monoclinic B2 Ir2 Rh1 (P2_1/m) by r2SCAN => L* value 76, color coordinate a* 2, CIE b* 1, chroma C* 2
tetragonal Al1 Pd2 Zr2 (P4/mbm) by r2SCAN => L* value 79, color coordinate a* 0.00, CIE b* -1, chroma C* 1
orthorhombic Ag9 Au2 La3 (Immm) by r2SCAN => L* value 82, color coordinate a* -1, CIE b* 11, chroma C* 11
rhombohedral Ga2 Mg1 Ru1 Sc4 (R-3m) by r2SCAN => L* value 78, color coordinate a* -1, CIE b* 4, chroma C* 5
tetragonal Ca2 Ga2 Rh5 Sb1 (P4/mbm) by r2SCAN => L* value 78, color coordinate a* 2, CIE b* 11, chroma C* 11
HfCoGa5 (P4/mmm) by r2SCAN => L* value 75, color coordinate a* 4, CIE b* -3, chroma C* 5
Y4AgInO (Cmcm) by r2SCAN => L* value 78, color coordinate a* -1, CIE b* 5, chroma C* 5
orthorhombic S1 Se2 Sn2 (Cmc2_1) by r2SCAN+rVV10 => L* value 71, color coordinate a* -2, CIE b* -7, chroma C* 7
tetragonal Au1 Cu5 Ge2 (I4/mmm) by r2SCAN => L* value 83, color coordinate a* 11, CIE b* 15, chroma C* 19
trigonal Cs3 F9 Rb1 Tl2 (P-3m1) by r2SCAN => L* value 23, color coordinate a* 5, CIE b* 3, chroma C* 6
hexagonal In1 N2 S1 Ti4 (P-6m2) by r2SCAN => L* value 78, color coordinate a* 0.00, CIE b* 6, chroma C* 6
monoclinic As3 Na3 Pd1 (C2/m) by r2SCAN => L* value 61, color coordinate a* -2, CIE b* 1, chroma C* 2
tetragonal Au1 In2 Sc1 (P4/mmm) by r2SCAN => L* value 83, color coordinate a* -3, CIE b* 5, chroma C* 6
tetragonal N1 Pt1 Sc2 Ti1 (P4/mmm) by r2SCAN => L* value 73, color coordinate a* 0.00, CIE b* 4, chroma C* 4
monoclinic Nb3 Ta2 Ti1 (C2/m) by r2SCAN => L* value 75, color coordinate a* 6, CIE b* -2, chroma C* 6
Sr4Ir2Ga3 (C2/m) by r2SCAN => L* value 74, color coordinate a* 4, CIE b* 6, chroma C* 7